Simulation summary

* calcium lead selenide CaPbSe₂ in P4/mmm: DFT (r2SCAN) (remark: doubtful: it includes the strain energy of another functional's geometry) formation energy referenced to the Fm-3m phases of CaSe and PbSe 10.15 meV atom⁻¹